First-principles data

[DFT-PBEsol] Ga₇Al₇Sb₂As₁₂ [P1, triclinic], short dopant–dopant distance: shortest Sb–Sb distance = 4.102 Å
[PBE+D3(BJ)] In₂Ga₆Te₂SbSe₅ [Cm, monoclinic], two widely spaced dopants: shortest Sb–Sb distance = 6.889 Å